At the DFT-HSE06 level, Tc on Ga's site in β-Ga2O3 (in its lowest form at each charge) (remark: the supercell may bias an open shell's anisotropy; not checked against measurements) shows a slope of the formation energy with tensile biaxial strain in the (001) plane (charge 0) of -92 meV/% and a slope of the formation energy with tensile strain under uniaxial stress along [100] (charge 0) of -9 meV/%.
According to ωB97M-V/SMD//B3LYP-D4, the Si–Cl bond-breaking reaction between the F⁻ anion and SiH3-Cl with water as solvent (associative pathway, 3 additional explicit waters, etchant concentration 1 mol/L) (remark: this method missed its lab check) has a Gibbs energy of the reactant complex relative to the separated reactants (25 °C) of 30.0 kJ/mol, a Gibbs energy of the intermediate relative to the separated reactants (adduct, 25 °C) of -29.1 kJ/mol and a Gibbs energy of the product complex relative to the separated reactants (25 °C) of -36.3 kJ/mol.
At the DFT-HSE06 level, CrB-type YGe (r²SCAN geometry, c < a < b setting) shows a mean Fermi velocity of 6.44 ×10⁵ m/s.
At the PBEsol on rescaled r2SCAN geometries level, interstitial F in ScAl in Pm-3m (most stable site, F next to 2 Al and 4 Sc, F taken from HF with release of H2) (remark: not checked against measurements) shows a solution energy (without zero-point energy) of -0.12 eV and a solution energy (with zero-point energy from r2SCAN) of -0.20 eV.
At the RPBE//r2SCAN+rVV10 level, the reaction HfCl* + 3 F* → Hf vacancy + HfF3Cl(g) at a top Hf atom (originally bonded to 6 F) on amorphous HfF4 (1.39 nm² cell) (remark: not checked against measurements; one site of one small amorphous model) shows a desorption energy of the etch product of 0.59 eV.
At the optB88-vdW//rev-vdW-DF2 level, the reaction CH2C(O)CHC(CH)O* → CH2C(O)CHC(C)O* + H* on Mo(321) (remark: the same calculation in rev-vdW-DF2 missed its lab check) shows an activation barrier from the adsorbed reactant of 0.33 eV.
At the ωB97M-V with measured sublimation enthalpies and rev-vdW-DF2's formation energy of the solid level, TaF5(g) + 13/4 Si3H8(g) → TaSi2(s) + 5/4 SiF4(g) + 13/2 SiH4(g) (remark: this method missed its lab check) shows a reaction enthalpy at 298 K of -4.49 eV.
At the ωB97X-D3(BJ) level, gaseous Si(GeH3)(OMe)3⁻ (doublet, anion of: (germyl)trimethoxysilane) (remark: the ion is at best metastable) shows a Si-Ge distance of 2.513 Å, a shortest Si-O distance (center to ligand) of 1.687 Å, a longest Si-O distance (center to ligand) of 1.717 Å, a smallest Ge-Si-O angle of 95 degrees, a largest Ge-Si-O angle of 153 degrees and a smallest O-Si-O angle of 97 degrees.
According to CCSD(T)//ωB97X-D3(BJ), the gas-phase dissociative electron attachment e⁻ + CF3C≡CF → CF3 + C2F⁻ (parent molecule: tetrafluoropropyne) (remark: not checked against measurements) has a thermochemical threshold energy at 0 K of 2.16 eV.
At the RPBE//rev-vdW-DF2 level, WF5/t-WSi2(112) (Si-terminated) (remark: the same calculation in rev-vdW-DF2 missed its lab check on binding energies; some starts fell apart, so it may be short-lived) shows a harmonic free energy of adsorption at 10 Pa (200 °C) of 0.08 eV, a harmonic free energy of adsorption at 10 Pa (300 °C) of 0.38 eV and a harmonic free energy of adsorption at 10 Pa (400 °C) of 0.68 eV.
At the harmonic transition-state theory on RPBE//rev-vdW-DF2 level, the reaction cyclo[CH2CH2CH2CH2CH2]* → cyclo[CH2CH2CH2CH2CH]* + H* on Ir(211) shows a log10 of the backward rate constant in s⁻¹ (300 °C, per site at unit coverages) of 3.7 and a log10 of the reaction probability per collision from the gas (300 °C) of -10.3.
At the DFT-HSE06 level, In on Si's site next to interstitial Si in diamond cubic Si in Fd-3m (charge 0, spin 1/2, about Cs symmetry, nucleus: Si with 4 Si at 2.36 to 2.37 Å, 4.35 Å from the atom with the most spin, mean of 2 alike) (remark: probably depends on the cell's size; the isotropic part lacks core polarization) shows a principal ²⁹Si hyperfine value (smallest in size) of -58.1 MHz, a principal ²⁹Si hyperfine value (middle in size) of -58.2 MHz and a principal ²⁹Si hyperfine value (largest in size) of -61.2 MHz.